Simulation summary

formula & symmetry & system & functional & remark & result \\
\hline
tetragonal TiSrO3 & I4/mcm & Os-on-Ti substitution, charge +3, spin 1/2, about C1 symmetry, nucleus: Sr with 12 O at 2.67 to 2.89 Å, 3.45 Å from the atom with the most spin, mean of 2 alike & PBEsol on HSE06 geometries & some of the distortion may be the host's own; the isotropic part lacks core polarization & isotropic ⁸⁷Sr hyperfine coupling a -1.37 MHz; axial ⁸⁷Sr hyperfine coupling b (A∥ = a + 2b) -0.26 MHz \\
W2N & I41/amd & free-standing 0.39 nm thick (001) film, 6 atomic layers, both faces W-terminated and cut 0.14 Å above the next N layer & RPBE on rescaled r2SCAN geometries & not checked against measurements & excess energy over the bulk crystal (0 K) 0.601 eV/atom; excess energy per nominal surface area (0 K) 1.54 J/m² \\
OH adsorbate on Mo(110) precovered with ethylcyclopentadienyl at an areal density of 2.3 nm⁻² & - & A = 1.75 nm² & rev-vdW-DF2 & this method missed its lab check on clean surfaces & formation energy (against H2O(g) and H2(g)) -1.18 eV \\
silylated SiO2 (α-cristobalite, (101) face) with 2.4 –OSi(CH₃)₃ and 2.4 residual OH per nm² & - & surface O atom (bonded to H and Si, and to Sn of the adsorbate; 3.3 Å below the adsorbate-free surface's top heavy atom) beside intact adsorbed SnCl4, adsorbate coverage of 0.61 per nm² & r2SCAN on r2SCAN+rVV10 geometries & one of several forms of this termination & Bader charge of O (ground state) -1.47 e; Bader charge of O (with the core hole, counting its charge) -1.05 e \\
Si on a Ru site at the Σ9 (221)[1-10] symmetric tilt grain boundary of CsCl-structured RuAl & - & solute on the Ru site 1.6 Å away from the interface plane, boundary area of 0.80 nm² per solute atom & r²SCAN & not checked against measurements; the solute relaxes over 1 Å off that site & segregation energy from a substitutional site in bulk RuAl (negative if bound) -0.99 eV \\
AlH3(N(CH3)3) adsorbed on Al-terminated θ-CuAl2(001) precovered with 1.1 iPr-amd per nm² & - & 1.83 nm² cell, iPr-amd: N,N'-diisopropylacetamidinate & r2SCAN+rVV10//rev-vdW-DF2 & the same calculation in rev-vdW-DF2 missed its lab check on clean surfaces & adsorption energy (negative if bound) -1.63 eV \\
rearranged form of fluorinated monoclinic HfO2(-111), with F, after adsorbing 0.8 HF per nm² & - & reaction HF(g) → HF(surface, split or whole), 1.31 nm² cell & r2SCAN+rVV10 & not checked against measurements; a rebuilt layer, which a real surface needn't reach & mean reaction energy (from zero up to this coverage) -1.13 eV \\
4H-SiC & - & complex formed by an O-on-C substitution and a Ge-on-Si substitution, 4H polytype, charge +1, spin 1/2, on the hexagonal site of C and the quasi-cubic site of Si, about Cs symmetry, nucleus: Si with 4 C at 1.87 to 1.89 Å, 2.96 Å from the atom with the most spin, mean of 2 alike & DD-PBE0 on HSE06 geometries & the isotropic part lacks core polarization & isotropic ²⁹Si hyperfine coupling a -33.5 MHz; axial ²⁹Si hyperfine coupling b (A∥ = a + 2b) -1.77 MHz \\
the reaction SiH3SiH2* → SiH3* + SiH2* on Si-terminated Mo3Si(110) precovered with 4.4 Cl per nm² & - & 1.35 nm² cell & RPBE//rev-vdW-DF2 & the layer rearranges into a higher form than its reference, and a lower one may exist; an adsorbate has partly split; an adsorbed state may be short-lived & activation barrier from the adsorbed reactant 0.34 eV \\
Al3InAs4 & P-43m & interstitial Cu, alloy with an ordered atomic arrangement & r2SCAN with HSE06 band edges & a lower state may be missing; a charge may not be stable & zero phonon line (hole capture at charge 0) 1.96 eV; relaxation energy (hole capture at charge 0) 0.46 eV; emission width at 300 K (hole capture at charge 0) 0.37 eV \\
diamond (C) & - & complex formed by an O substitutional and an Al substitutional, defect charge -2, C1 point symmetry & RPBE at r2SCAN's lattice & - & bond length O-C (at the defect) 1.295 Å \\
a-InGaZnO (In:Ga:Zn = 4:1:1) & - & O atom (bonded to 2 In and 1 Ga; 3.12 Å from the defect) at interstitial H (charge -1; as a hydroxyl; nearest metals Zn at 2.4 Å, In at 2.7 Å, In at 3.1 Å, Ga at 3.1 Å and Ga at 3.2 Å) & r²SCAN & such values missed their lab check; a learned potential made the glass; it may ionize in a larger cell; metals trap two of the electrons, and in HSE06 such forms are almost never as stable as charge +1; includes a lasting rearrangement of the glass & quadrupole coupling C_Q of ¹⁷O 6.03 MHz; field-gradient asymmetry η 0.29 \\
first transition state in the aqueous cleavage of the Si-Si bond of SiF3-SiH3 (a cluster model of silicon) by water (helped by H3PO4) & - & 3 further explicit waters, etchant at 1 mol/L, associative path; at this point: Si-O forms and 2 H transfers & ωB97M-V/SMD//B3LYP-D4 & - & Si-Si Wiberg bond order (bond to the leaving group) 0.90; intrinsic atomic orbital charge on the central Si 1.65 e; intrinsic atomic orbital charge on the leaving Si 0.29 e; Si-O Wiberg bond order (forming bond) 0.43 \\
Al5Y3O12 garnet & - & K-on-Al substitution, 16a site, CN = 6 (O), d_avg = 1.92 Å & DD-RSH-CAM & a further charge may be stable & highest stable charge 3 e \\
Ruddlesden-Popper Sr4Ti3O10 with 2 Ca for Sr in 2 formula units & - & lowest arrangement found, stress-free, space group Pc, the ideal Ruddlesden-Popper cell's axes a ≤ b & LDA & the same calculation in PBEsol on the r2SCAN+rVV10 structure missed its lab check; the Ruddlesden-Popper cell can't hold tilts that may lower it & optical permittivity along a 5.70; optical permittivity along b 5.70; optical permittivity along c 5.52 \\
Cl-terminated Si0.5Ge0.5(100)-(2×1) with one Cl per dimer atom & - & etch step (*Ge)GeCl3 + H(g) → *Ge• + GeHCl3(g) (H• breaking the last Ge-Ge back bond; once the site has reacted with 2 Cl2), at a site with one Ge that starts bonded to Cl at 2.17, Cl at 2.17, Cl at 2.19 and Ge at 2.57 Å, whose 2.57 Å bond breaks, 1.22 nm² cell & HSE06-D3(BJ)//r2SCAN+rVV10 & not checked against measurements; includes the strain of a crowded layer; may include the relief of strain in an etched pit; one random arrangement of the alloy & reaction energy (from the separated reactants to the separated products) -2.72 eV; reaction energy (from the separated reactants to the adsorbed products, before desorption) -3.15 eV; desorption energy of the gaseous product 0.42 eV \\
diamond-cubic Ge & - & S substitutional, C_3v configuration in the 0 charge state, lattice constants fixed at measured values & r²SCAN & the structure may be metastable in r2SCAN; may depend on the cell's size and k-points & mean distance from S to 3 Ge neighbours (for the defect's S) 2.391 Å; net spin moment 0 μB \\
HfF4(100) & - & ligand transfer F* + Zn(C2H5)2 → C2H5* + ZnF(C2H5), which hands C2H5 to a top Hf atom (originally bonded to 6 F), cell area 1.52 nm² & ωB97M-V//r2SCAN+rVV10 & r2SCAN+rVV10 missed its lab check on barriers; a higher saddle may lie on the way; the barrier may be largely the molecule's release from another site & activation barrier (from the adsorbed state) 0.11 eV; transition-state energy (relative to the separated reactants) -0.73 eV; reverse barrier (from the adsorbed products) 0.38 eV; overall barrier (largest rise from any state to a later one, desorption included) 1.98 eV \\
Rh & Fm-3m & under uniaxial tension along [221], all other stress components relaxed & r²SCAN & past the first instability in r2SCAN & stiffness of the softest long-wavelength acoustic wave (at 8.8% tensile strain) 13.4 GPa \\
θ-Al2O3 & C2/m & complex formed by a Hf-on-Al substitution and a Hf-on-Al substitution, charge +1, spin 1/2, on the Al site with 6 O at a mean 1.93 Å and the Al site with 6 O at a mean 1.93 Å, about Cs symmetry, nucleus: Hf with 6 O at 2.02 to 2.15 Å, part of the defect and with the most spin, mean of 2 alike & PBEsol on HSE06 geometries & hardly checked against measurements for such a metal; the orbital term is left out, and may be large; the isotropic part lacks core polarization & isotropic ¹⁷⁷Hf hyperfine coupling a -25.2 MHz; axial ¹⁷⁷Hf hyperfine coupling b (A∥ = a + 2b) -11.3 MHz \\
surface reaction HCHO(ads) → HCO(ads) + H(ads) on Cp-covered Ru(0001) (1.9 Cp nm⁻²) & - & A = 1.59 nm² & optB88-vdW//rev-vdW-DF2 & the same calculation in rev-vdW-DF2 missed its lab check on clean surfaces' barriers; any barrier to entering the layer is left out; a reactant or product has no intact minimum & energy of the transition state relative to the gas-phase reactant -1.18 eV \\
rhombohedral LaAlO3 & R-3c & N on O's site next to Si on Al's site, charge +4, C1 symmetry & PBEsol at r2SCAN's lattice & - & mean distance from Si to 3 O neighbours (for the defect's Si) 1.613 Å; mean distance from N to 2 O neighbours (for the defect's N) 1.451 Å \\
gas-phase abstraction Ru(CH2CHCH2)2(cod) + H → Ru(cyclo[CH2CH2CHCHCH2CHCHCH])(CH2CHCH2)2 + H2 & - & cod: 1,5-cyclooctadiene & r2SCAN-D4//ωB97X-D3(BJ) & the same calculation in ωB97M-V missed its lab check on activation energies & activation enthalpy at 298 K (from separated reactants, doublet path) -17.2 kJ/mol \\
subsurface interstitial Cl under the Ta(110) surface & - & 1.6 Cl atoms/nm², most stable site 2.15 to 4.3 Å deep & rev-vdW-DF2 & - & vibrational frequency of Cl in the fixed host (lowest of three modes) 309 cm⁻¹; vibrational frequency of Cl in the fixed host (middle of three modes) 315 cm⁻¹; vibrational frequency of Cl in the fixed host (highest of three modes) 503 cm⁻¹ \\
ZnTe & F-43m & complex formed by interstitial H and a Cl-on-Te substitution, charge 0, C2v symmetry, local vibrational mode: the 3rd highest of 4, a bend or wag of H across its bonds to Zn and Zn & r²SCAN & - & harmonic wavenumber 563 cm-1; harmonic wavenumber (64-site cell, one k-point) 559 cm-1; harmonic wavenumber (D in place of the defect's H) 400 cm-1 \\
an N vacancy with added 2 H near the interface of Si3N4 on the polar faces of GaN & - & 1.5 Å into the amorphous Si3N4 from interface 1, the Ga face, (0001), of GaN against Si3N4 & r²SCAN & one site in one model; one charge is only metastable; the glass itself may hold the carrier; the passivant doesn't stay bonded at the defect; the defect moves or rebonds away from this site; the same calculation in HSE06 missed its lab check & transition level above valence band of GaN (+3/+1) 0.50 eV; transition level above valence band of GaN (+2/+1) -0.20 eV \\
interstitial H in the Si2N2O/Si(001) interface region & - & interface 1, 0.8 Å deep in a-Si2N2O, charge +1 with 1 Si neighbours, charge -1 with 1 Si neighbours, Fermi energy at the silicon valence-band top, H2-molecule reservoir & HSE & one site in one model; includes a wider rearrangement of the stack; not checked against measurements & formation energy (charge +1) -0.27 eV; formation energy (charge 0) 0.39 eV \\
amorphous Ga-Zn oxide (Ga:Zn = 1:1) & - & O atom (neighbours Ga at 1.81 Å (which has 4 O), Ga at 1.81 Å (4 O), Zn at 2.07 Å (4 O); 3.29 Å from the defect) at an O vacancy (charge +2; the missing O was bonded to 2 Ga and 1 Zn; nearest metals Ga at 1.6 Å, Ga at 2.0 Å, Zn at 2.0 Å, Zn at 3.0 Å and Zn at 3.4 Å), 1 eV broadening, energy scale calibrated to ZnO's measured peak & r2SCAN with a full core hole & such values missed their lab check; a learned potential made the glass; includes a lasting rearrangement of the glass & onset of the O K-edge absorption (where the cross-section reaches 0.25 Mb) 532.62 eV; centroid of the O K-edge absorption (over 528 to 548 eV) 539.01 eV; peak energy of the O K-edge absorption (1st of 2 peaks) 536.7 eV; peak energy of the O K-edge absorption (2nd of 2 peaks) 546.4 eV \\
HfZrO4 & Pc & La on Hf's site next to Ti on Hf's site, polar orthorhombic phase, Hf and Zr in alternate (001) planes, charge 0, spin 1/2, about C1 symmetry, nucleus: Ti with 7 O at 1.86 to 2.40 Å, part of the defect, 2.16 Å from the atom with the most spin & PBEsol on HSE06 geometries & transition-metal guests' couplings missed their lab check; a lower, rearranged state exists; much of the isotropic part may be the PAW potential's error; the orbital term is left out, and may be large & isotropic ⁴⁷Ti hyperfine coupling a 2.90 MHz \\
isolated Cr adatom at a close-packed step edge of Cu(100) & - & - & GGA-PBEsol & the same calculation in r2SCAN+rVV10 missed its lab check on metal adatoms & adsorption energy at the step's foot, from the free atom (negative if bound) -3.227 eV \\
a-InGaZnO (In:Ga:Zn = 5:1:6) & - & In atom (bonded to 5 O; 3.44 Å from the defect) at an O vacancy holding two H (charge +2; as one H on metal and a hydroxyl; the missing O was bonded to 4 Zn; nearest metals Zn at 1.9 Å, Zn at 1.9 Å, Zn at 2.0 Å, Zn at 2.0 Å and Ga at 3.6 Å) & r²SCAN & such values missed their lab check, which had only other elements; a learned potential made the glass; the sign means little, as η is near 1 & quadrupole coupling C_Q of ¹¹⁵In -132 MHz; field-gradient asymmetry η 1 \\
the reaction Ni(iPr-dad)2* → Ni(iPr-dad)* + iPr-dad* on Al/Ni-terminated NiAl(110) precovered with 0.6 iPr-dad per nm² & - & 1.64 nm² cell, iPr-dad: 1,4-diisopropyl-1,4-diazabutadiene & harmonic transition-state theory on RPBE//rev-vdW-DF2 & the path may rise further; any barrier to entering the layer is left out; only an estimate, as no saddle converged; may be too fast, as any rise to the separated fragments isn't counted & log10 of the reaction probability per collision from the gas (300 °C, if the layer doesn't block it) -33.5 \\